PbBi2MgTi2O9 in Cm was studied in DFT-HSE06, where its formation energy equals -2.17 eV per atom.
Within DFT-r2SCAN, layered perovskite Sr2Nb2O7 in #36 is found to have a formation energy of -3.20 eV per atom.
LiZr2Ir2CuSn2 in #160 was studied in r2SCAN+rVV10, where its formation energy equals -0.69 eV per atom.
Within DFT-r2SCAN, KTiTaO5 (potassium titanium tantalum oxide) in #62 is found to have a formation energy of -3.06 eV per atom.
Cs2Rb3KTa2O8 in R3 was studied in PBE0, where its formation energy equals -2.26 eV per atom.
Sc2CuN (scandium copper nitride) in #166 was studied in DFT-r2SCAN, where its formation energy equals -1.00 eV per atom.
Ag5In2O6 in P-31m was studied in DFT-r2SCAN, where its formation energy equals -0.80 eV per atom.
Within r2SCAN+rVV10, Mo3As2Te2 in R3m is found to have a formation energy of -0.28 eV per atom.
Within DFT-r2SCAN, SrBi4Ta2O11Te in #26 is found to have a formation energy of -2.16 eV per atom.
KTaSb2O6 in #205 was studied in r2SCAN+U, where its formation energy equals -2.21 eV per atom.
Within r2SCAN+rVV10, BaAg2P4 (barium silver phosphide) in #70 is found to have a formation energy of -0.46 eV per atom.
Within r2SCAN+rVV10, Hg2In2Se5 in C2 is found to have a formation energy of -0.50 eV per atom.
Within DFT-r2SCAN, HoSc2Fe9 intermetallic in #166 is found to have a formation energy of -0.09 eV per atom.
Within DFT-PBEsol, Nb2RhC in R-3m is found to have a formation energy of -0.47 eV per atom.
Ga7GeAs3S4 in R3m was studied in r2SCAN+rVV10, where its formation energy equals -0.55 eV per atom.
Cd3SeS2 in #43 was studied in r2SCAN+rVV10, where its formation energy equals -0.76 eV per atom.